| Compound | Case | Theory | Nearest nonbonded approach of adsorbate H to surface Ge [Å] | Largest change in d(C–H) from the free to the adsorbed molecule [Å] |
|---|---|---|---|---|
| CH4 adsorbed on bare Ge(111), with adatoms and rest atoms (2×2) | coverage 0.60 per nm², intact | r2SCAN+rVV10 | 3.42 | 0.003 |